With ωB97M-V with measured sublimation enthalpies, we obtain for the reaction WCl5(g) + 5/2 chd(g) → W(s) + 5/2 C6H6(g) + 5 HCl(g) (chd: 1,3-cyclohexadiene) (remark: this method missed its lab check) a reaction enthalpy at 298 K of -0.87 eV.
With DFT-r2SCAN, we obtain for Ga_i at the a-SiO$_2$/a-InGaZnO$_4$ interface (model no. 2) (0.5 Å into the amorphous InGaZnO4 from interface 2, bonded to 5 O at charge +3, bonded to 1 In + 3 O at charge +1) (remark: one site in one model; one charge is only metastable; includes a wider rearrangement of the stack; the defect moves or rebonds away from this site; not converged with the cell's size; its depth differs with its charge; the same calculation in HSE06 missed its lab check) a (+3/+2) charge transition level above the a-InGaZnO$_4$ VBM of 2.93 eV.
Calculations on Br bound to the Ti vacancy in TiSi$_2$ in Cmcm, No. 63 (nearest neighbors of Br: 8 Si) with DFT-r2SCAN yield a nearest Br–Si separation of 2.46 Å and a d(Br–V_Ti) with the vacancy at the nearest ideal Ti site of 0.79 Å.
With rev-vdW-DF2, we obtain for an ordered monolayer of the carboxylic acid C7H5F9O2 (R-COOH → RCOO* + ½ H2, R = 1H,1H,2H,2H-perfluorohexyl) on bare Ir(111) (2.24 molecules per nm², 1 per cell) (remark: this kind of calculation missed its lab check; such changes were mostly too negative) a change in work function after coating (Δφ) of -1.09 eV.
Calculations on P$_{\mathrm{Si}}$-Ti$_{\mathrm{Hf}}$ in zircon-type HfSiO$_4$ (minimum-energy configuration at every charge state) with DFT-r2SCAN (remark: the supercell may bias an open shell's anisotropy; not checked against measurements) yield a slope of defect formation energy vs. (001) biaxial tensile strain, charge state -1, Fermi level at VBM of -68 meV/%, a strain sensitivity of the defect formation energy under [100] uniaxial tensile stress, signed minimum over orientations (q = -1, Fermi level at VBM) of -42 meV/% and an upper limit over orientations of the formation energy vs. tensile strain slope, uniaxial stress along [100], charge -1, Fermi energy at the valence band edge of -23 meV/%.
With transition-state theory on RPBE with r2SCAN+rVV10's prefactor, we obtain for an isolated Co adatom on Cu(111) whose top layer contains Ti at a fraction of 1/4 (remark: not checked against measurements; the search for paths was incomplete; the adatom is metastable, as it's lower once it enters or rearranges the surface; the program warned about an electronic state; functionals disagree on its spin; the added element's arrangement is assumed; the prefactor is assumed, and may be tenfold off) a rate constant k$_{ex}$(25 °C) per path for exchange with a surface atom of 10 s⁻¹, a rate constant k$_{ex}$(100 °C) per path for exchange with a surface atom of 2000 s⁻¹, a rate constant k$_{ex}$(250 °C) per path for exchange with a surface atom of 770000 s⁻¹ and a rate constant k$_{ex}$(400 °C) per path for exchange with a surface atom of 2.1e+07 s⁻¹.
Calculations on the reaction Hf(CH3)3* + F* + Al(CH3)3(g) → Hf(CH3)4* + AlF(CH3)2(g) at a top Hf atom (originally bonded to 6 F) on HfF$_4$($\bar{1}$11) (A = 1.78 nm² per surface cell) with HSE06-D3(BJ)//r2SCAN+rVV10 (remark: not checked against measurements) yield a reaction energy for uptake of the ligand of 1.03 eV.
Calculations on Nb$_{\mathrm{Hf}}$-Zr$_{\mathrm{Hf}}$ in monoclinic HfO$_2$ in P2$_1$/c, No. 14 (charge +1, atom: Nb with 7 O at 1.92 to 2.25 Å, part of the defect) with HSE06 ΔSCF on r2SCAN geometries (remark: such values missed their lab check, which had only other elements) yield a Nb 3d BE shift referenced to the niobium-on-hafnium defect with charge +1 of -0.01 eV.
With ωB97M(2) with measured sublimation enthalpies, we obtain for the reaction Ni(dmap)2(g) + CH3CH(CH3)OH(g) → Ni(s) + CH3C(CH3)O(g) + 2 HCN(g) + 2 CO(g) + 6 CH4(g) (dmap: 1-dimethylamino-2-propoxide) (remark: the same calculation in ωB97M-V missed its lab check) a reaction enthalpy at 298 K of 1.79 eV.
With PBE0-D3(BJ)/SMD//B3LYP-D4, we obtain for aqueous peracetic acid–HF oxidation of the Si–Si bond of Si(SiH$_3$)$_2$F–SiH$_3$ as a molecular model of silicon (stepwise oxidation by 1 molar preassociated etchant with 3 added explicit waters) (remark: this method missed its lab check; the change with temperature is unreliable) a common logarithm of the transition-state theory (TST) rate per bond per second with 1 molar pre-associated etchant at 80 °C of 0.9.
Calculations on a single zirconium adatom supported on monolayer HfS$_2$ in the 1T phase with HSE06//r2SCAN+rVV10 (remark: the same calculation in r2SCAN+rVV10 missed its lab check on barriers; assumes that the spin changes freely along the path) yield a minimum activation energy for surface diffusion by hopping of 1.111 eV.
Calculations on the band of the O-H stretch of hydrogen-bonded OH bonded to Si (one mode per cell) at the reacting site before the step B-O-H* + Hf(NMe2)4 → B-O-Hf(NMe2)3* + HNMe2 (earlier: BCl3 binds at O-H and loses Cl as HCl, then H2O replaces the grafted group's Cl with OH, releasing HCl (twice)) on hydroxylated α-cristobalite SiO$_2$(101) (single silanols, 4.9 OH/nm²) (A$_{cell}$ = 1.6 nm²) with DFT-PBEsol (remark: not checked against measurements; rough, from few k-points) yield an IR intensity per cell summed over both in-plane directions of 920 km/mol.
Calculations on an ordered monolayer of the carboxylic acid C5H10O2 (R-COOH → RCOO* + ½ H2, R = butyl) on uncoated RuAl(110) substrate (areal density 5.32 nm⁻², 2-molecule supercell) with optB88-vdW on rev-vdW-DF2 geometries (remark: this kind of calculation missed its lab check; r2SCAN+rVV10's magnetism here may be an artefact; such changes were mostly too negative; noisy by about 0.05 eV) yield a change in work function after coating (Δφ) of -1.54 eV.
With HSE06-D3(BJ)//r2SCAN+rVV10, we obtain for the reaction Zn* + 2 F* + 2 iPrOH(g) → Zn vacancy + Zn(OiPr)2(g) + 2 HF(g) at a top Zn atom (originally bonded to 5 F) on ZnF$_2$(110) (A = 1.65 nm² per surface cell) (remark: r2SCAN+rVV10 missed its lab check on which materials etch) an overall ΔE per removed atom of 4.21 eV.
With r2SCAN with HSE06 band edges, we obtain for the Mn$_{\mathrm{Hf}}$ defect in ordered Hf$_{0.5}$Zr$_{0.5}$O$_2$ in P$\bar{1}$, No. 2 (ordered alloy) (remark: a further charge may be stable; this method missed its lab check) a lowest thermodynamically stable charge state of -2 e.
With DD-RSH-CAM, we obtain for the H$_{\mathrm{i}}$ defect in rhombohedral MoS$_2$ (remark: a charge may not be stable; a lower state may be missing; not checked against measurements) a (0/-) CTL below the CBM of 0.22 eV.
With LAK on r2SCAN geometries, we obtain for an O atom (bonded to 2 In and 1 Ga; 3.85 Å from the defect) at an O vacancy holding one H (charge -1; as H on metal; the missing O was bonded to 1 In, 1 Ga and 1 Zn; nearest metals Zn at 1.5 Å, Ga at 1.8 Å, In at 2.0 Å, Ga at 2.7 Å and Zn at 3.5 Å) in amorphous mixed oxide of indium, gallium and zinc in the atomic proportions 2:1:1 (remark: such values missed their lab check; a learned potential made the glass; the structure isn't a minimum in HSE06; it may ionize in a larger cell; metals trap two of the electrons, and in HSE06 such forms are almost never as stable as charge +1) an oxygen-17 quadrupolar coupling C_Q of -4.71 MHz.
With DFT-r2SCAN, we obtain for a Ga atom (bonded to 4 O; to 5 O without the defect; 2.08 Å from the defect) at an O vacancy (charge +2; the missing O was bonded to 1 In and 2 Ga; nearest metals Ga at 2.1 Å, In at 2.1 Å, Ga at 2.2 Å, Ga at 2.6 Å and Ga at 3.4 Å) in amorphous indium-gallium oxide (1:2 In:Ga) (remark: not checked against measurements; a learned potential made the glass; without the cell's charged background, about 0.2 eV higher per unit of positive charge; with the core hole its sign may differ) an initial-state Ga 1s core-level binding energy shift relative to the Ga average in the defect-free film of 0.48 eV and a Ga 1s BE shift (initial state only, same atom, defective minus pristine) of 0.11 eV.
Calculations on the reaction Ga(CH3)2* → GaCH3* + CH3* (decomposition of an adsorbed fragment; the group's CH3 moves to a surface Ga atom that is three or more bonds from its site, and its Ga atom bonds to a surface Sb atom that is two bonds from its site) at two bonded surface atoms (Ga-CH3 and Sb-Ga(CH3)2) on otherwise clean GaSb(110) surface (lateral cell area of 1.58 nm²) with rev-vdW-DF2//r2SCAN+rVV10 (remark: r2SCAN+rVV10 missed its lab check on barriers; a lower path may exist) yield an activation barrier relative to the start of the reaction pathway of 0.89 eV and a reverse barrier of 0.35 eV.
Calculations on MgZnO2 (Pmc21) with Sb on 12.5% of the Zn sites (2.6×10²¹ cm⁻³) (ordered alloy, periodic array of neutral dopants, at the undoped r2SCAN lattice, site symmetry m, no spin-orbit coupling) with DFT-r2SCAN (remark: not checked against measurements; the host is distorted throughout the cell; another form is close in energy, and other methods may prefer it; one dopant per cell can't show mixed charge states) yield a number of free carriers per dopant atom in the host bands of 0.00.
With RPBE//rev-vdW-DF2, we obtain for the reaction Ru(CH3)Cp(CO)2* → RuCp(CO)2* + CH3* on Ru(0001) precovered with 10.1 O per nm² (lateral cell area: 1.59 nm²) (remark: the reactant is unbound in this method, so this means little; the top lies below the separated reactants or products) an E$_{TS}$ − E$_{IS}$, with the adsorbed reactant as initial state of -0.02 eV.
Calculations on the gas-phase dissociative ionization e⁻ + Cu(nacnac)(OH2) → Cu(nacnac)⁺ + H2O + 2 e⁻ (nacnac: N,N'-dimethyl-2,4-pentanediiminato) with PBE0-D3(BJ)//ωB97X-D3(BJ) (remark: not checked against measurements) yield a thermodynamic threshold energy at 0 K of 6.92 eV.
Calculations on gaseous Ti(OMe)3(NHMe2) (name: (dimethylamine)trimethoxotitanium) with ωB97M-V//ωB97X-D3(BJ) (remark: not checked against measurements) yield an adiabatic ionization potential of 4.95 eV.
With RPBE//r2SCAN+rVV10, we obtain for the removal of one surface atom as SiI(g) on bare 2×2-reconstructed Si(111) containing adatoms and rest atoms, following iodine adsorption to 1.3 × 10¹⁴ cm⁻² (A = 1.53 nm² per surface cell) (remark: not checked against measurements; a rebuilt layer, which a real surface needn't reach; an upper bound; its electronic state is in doubt) a ΔE$_{rem}$ (minimum over sites found, any ligands supplied by the surface) of 5.25 eV.